DFT results

compound & space group & case & method & remark & result \\
\hline
hexagonal indium nitride (10$\bar{1}$0) & No. 186 & wurtzite structure, 18.4 Å slab, relaxed in the 1×1 cell, cut between atomic planes 2.05 Å apart, with In and N outermost on both sides & r2SCAN & may be a surface state & ionisation potential (vacuum level minus highest occupied level) 5.24 eV \\
rhombohedral bismuth selenide (0001) & No. 166 & tetradymite structure, 19.6 Å slab, relaxed in the 1×1 cell, cut between atomic planes 2.80 Å apart, with Se outermost on both sides & r2SCAN+rVV10 & may be a surface state & ionisation potential (vacuum level minus highest occupied level) 5.90 eV \\
rhombohedral alumina & No. 167 & cleavage fracture along a (01$\bar{1}$2) sheet of H_i defects, corundum-type structure, 4.1 H per nm² or 1 per primitive cell of the plane, neutral cell, cut between atomic planes 1.35 Å apart, with O outermost on both sides, with H on the relaxed surface after cleaving & r2SCAN & may depend on the slab's thickness; may be a surface state & ionisation potential of the surface with H (vacuum level minus highest occupied level) 3.91 eV \\
cubic zinc telluride (110) & No. 216 & 19.5 Å slab, relaxed in the 1×1 cell, cut between atomic planes 2.16 Å apart, with Zn and Te outermost on both sides & r2SCAN & may be a surface state & ionisation potential (vacuum level minus highest occupied level) 5.40 eV \\
NaCl & Fm-3m & (210) surface, 16.3 Å slab, with a stepped cut in a cell of 5.60 × 12.52 Å & r2SCAN & may be a surface state & ionisation potential (vacuum level minus highest occupied level) 7.00 eV \\